Si(100)(2×1) with two Cl atoms per dimer (one on each Si), etch step (*O)(*Si)(*SiCl)SiCl + Cl2(g) → (*O)(*Si)SiCl2 + *SiCl2 (Cl2 breaking the Si-Si dimer bond; O inserted in one of its back bonds), 1.18 nm² cell by HSE06-D3(BJ)//r2SCAN+rVV10 (remark: r2SCAN+rVV10 missed its lab check on barriers; a lower path may exist) -> intrinsic activation barrier (referenced to the adsorbed reactants) 0.77 eV, E(TS) − E(separated reactants) 0.56 eV, overall forward barrier (maximum energy rise between any two states in reaction order) 0.77 eV
amorphous SiO$_{2}$ with a surface F density of 4.1 nm⁻², reaction HfCl4 → HfCl3* + Cl* (opening one of the surface's Si-O bonds), 1.45 nm² cell by HSE06-D3(BJ)//r2SCAN+rVV10 (remark: r2SCAN+rVV10 missed its lab check on barriers; one patch of a glass that a learned potential made; the slab has a lower form) -> ΔE‡ (from the adsorbed state) 1.22 eV, apparent barrier (transition state vs. separated reactants) 0.47 eV